Computed values

We ran PBEsol+DMFT on LaCuO3 [R-3c] (-3% uniaxial strain along [0001]) and found that its largest lasting magnetic moment of any d shell in the paramagnetic regime is 0.108 μ_B, its largest instantaneous d-shell magnetic moment is 0.938 μ_B and its effective mass enhancement is 1.312. When TiCr2Pt9 [P4/mmm] is calculated with PBEsol+DMFT, the largest lasting magnetic moment of any d shell in the paramagnetic regime is 3.656 μ_B and the largest instantaneous d-shell magnetic moment is 3.872 μ_B. When Ni9GeSb2 [P4/mmm] (-3% uniaxial strain along [001]) is calculated with PBEsol+DMFT, the largest lasting magnetic moment of any d shell in the paramagnetic regime is 0.098 μ_B, the largest instantaneous d-shell magnetic moment is 1.014 μ_B and the effective mass enhancement is 1.435. When MnNiGa4 [P4/mmm] is calculated with PBEsol+DMFT, the largest lasting magnetic moment of any d shell in the paramagnetic regime is 2.734 μ_B and the largest instantaneous d-shell magnetic moment is 3.114 μ_B. We ran PBEsol+DMFT on Mg5FeNi2O8 [P4/mmm] (remark: not the ground state) and found that its largest lasting magnetic moment of any d shell in the paramagnetic regime is 3.816 μ_B and its largest instantaneous d-shell magnetic moment is 3.838 μ_B. When HfNbCGe [P-3m1] is calculated with PBEsol+DMFT, the largest lasting magnetic moment of any d shell in the paramagnetic regime is 0.074 μ_B, the largest instantaneous d-shell magnetic moment is 1.692 μ_B and the effective mass enhancement is 1.036. When Fe6Co2PdNi [P4mm] is calculated with PBEsol+DMFT, the largest lasting magnetic moment of any d shell in the paramagnetic regime is 2.664 μ_B and the largest instantaneous d-shell magnetic moment is 2.842 μ_B. When Ni7Si [Fm-3m] is calculated with PBEsol+DMFT, the largest lasting magnetic moment of any d shell in the paramagnetic regime is 0.262 μ_B, the largest instantaneous d-shell magnetic moment is 1.043 μ_B and the effective mass enhancement is 1.861.